V_O–N complex near the a-Al2O3/a-InGaZnO4 interface, 6.4 Å from interface 1 on the amorphous InGaZnO4 side; HSE (remark: one site in one model; this method missed its lab check); Fermi contact coupling of 14N at the atom carrying the most spin, charge state +2 32.3 MHz
V_O–N complex near the a-SiO2/a-InGaZnO4 interface, 2.2 Å from interface 1 on the amorphous InGaZnO4 side; HSE (remark: one site in one model; this method missed its lab check); Fermi contact coupling of 14N at the atom carrying the most spin, charge state +3 19.8 MHz